First-principles data

Hf2TiC3 (P-3m1), Vac_Ti⁰, calculated in a cell of 24 atoms by r2SCAN+rVV10 => density of states N(E) averaged over approximately EF ± 0.4 eV 0.266 states/eV per atom
TaSn2S5Se, Vac_Se⁰ in a sheet, calculated in a cell of 36 atoms by DFT (PBEsol) => work function 5.62 eV
TiRu2Cu (P4/mmm), (110) surface, 4.3 Å film by PW91 (remark: doubtful: it includes the strain energy of another functional's geometry) => surface energy 1.71 J/m2
cubic rubidium hexabromostannate(IV), Vac_Sn⁰, calculated in a cell of 36 atoms by DFT (PBE) (remark: doubtful: the cell's symmetry or starting geometry may have kept it from a lower structure) => M_tot per cell 4.002 μ_B, maximum spin magnetic moment on a single atom 0.433 μ_B
BaNCSCl (010) surface (P2_1/m), 6.9 Å thick film by RPBE => calculated min. direct gap 3.904 eV
Ga2NAs (11-20) surface (P3m1), 5.4 Å thick film by r2SCAN+rVV10 (remark: doubtful: it includes the strain energy of another functional's geometry) => surface energy 0.56 J/m2
antifluorite dipotassium monoxide, F_O, site fraction 1/8 by DFT-LDA (remark: doubtful) => M_tot per cell 0.000 μ_B, maximum spin magnetic moment on a single atom 0.000 μ_B
Mg2GaAl3O8 (R-3m) by SevenNet-0 (machine-learned potential) => single-crystal elastic constant C44 69.73 GPa, frequency of the highest optical mode at Γ in the computed cell 711.7 cm^-1